DFT results

formula, symmetry, functional, remark, excess enthalpy over a mechanical mixture of Cm ScGa3Al2N6 and Cm ScIn3Al2N6 [meV per atom]
ScInGa2Al2N6, #8, PBEsol0, doubtful: it includes the strain energy of another functional's geometry, 20.75